PBEsol run on Pt4CoNiCu8 in P2/m, no. 10 finished: unit cell dimension a = 4.568 Å, b lattice parameter = 2.640 Å, unit-cell parameter c = 14.65 Å, theoretical density = 13.29 g/cm^3, average nearest-neighbour interatomic distance = 2.526 Å, β (conventional cell) = 96.06 deg
rev-vdW-DF2 run on CaBiF6 in C2/m, no. 12 finished: average DOS within approximately ±0.2 eV of the Fermi level = 0.582 states/eV per atom
r2SCAN run on BiGaTe3 in R3m, no. 160 finished: theoretical density = 7.381 g/cm^3, average nearest-neighbour interatomic distance = 3.015 Å, unit cell dimension a = 4.258 Å, unit-cell parameter c = 28.44 Å, ⟨d_NN⟩ (Ga site, 6-fold coordination) = 2.961 Å
PBEsol run on Al6Pb5 in R-3c, no. 167 finished: bulk modulus K = 43 GPa
PBEsol run on Ta3W3Mo2 in Immm, no. 71, uniaxial strain ε = +2.4% along [001] finished: average DOS within approximately ±0.2 eV of the Fermi level = 0.483 states/eV per atom, E_strain = 8.578 meV atom⁻¹, σ (uniaxial, tension positive) = 6.918 GPa
r2SCAN run on TiMo2 in Fd-3m, no. 227, fixed ZrMo2 cell finished: average nearest-neighbour interatomic distance = 2.842 Å, ⟨d_NN⟩ (Ti site, 16-fold coordination) = 3.186 Å
HLE17 run on Mg2Zn2STe3 in R3m finished: calculated band gap = 1.31 eV
SevenNet-l3i5 (machine-learned potential) run on TiTe3 in P4/mmm, -2% biaxial strain in the (110) plane finished: E_strain = 9.084 meV atom⁻¹, average in-plane normal stress (+ tensile, − compressive) = -2.812 GPa